## Cu migration along the Σ5 (210)[001] symmetric tilt grain boundary in fcc Ir
DFT (PBEsol) results
remark: the same calculation in r2SCAN missed its lab check
substitutional copper energy relative to the most stable copper state there: 0.00 eV
energy of the Cu–vacancy pair on the Ir lattice sites above the Cu ground-state configuration there: 1.25 eV
excess energy of interstitial or interstitialcy Cu over the most favorable Cu state there: 0.43 eV

## Cu diffusion along the coincidence interface of Ru(0001) with bcc Ta(110), matched at 6:5 surface cells, rotated by 19.5°, Ta strained by 0.2% and -1.8%
DFT (r2SCAN) results
remark: this method missed its lab check; an idealized interface
substitutional copper energy relative to the most stable copper state there: 0.00 eV